Computed values

Q: What does r²SCAN+rVV10 on rescaled r²SCAN geometries give for the Br interstitial in TiSi2 (space group Cmcm) (lowest-energy site, Br kicks out Si and occupies its site, Br coordinated by 6 Ti and 7 Si, host Si displaced off-lattice, Br referenced to HBr with H2 as by-product) (remark: not checked against measurements; the lowest interstitial has a host atom off its site, which may take a high barrier to reach)?
A: The dissolution energy neglecting zero-point vibrations is 7.77 eV and the impurity solution energy after r2SCAN zero-point correction is 7.77 eV.

Task: estimate the HISS result for O-site Te in α-Al2O3 (M_tot = 0 μ_B at q = 0, M_tot = 1 μ_B at q = -1) (remark: one charge is never the lowest (negative U); such values missed their lab check).
Answer: energy released on relaxing charge state 0 from the equilibrium geometry of charge state -1 to its own 2.80 eV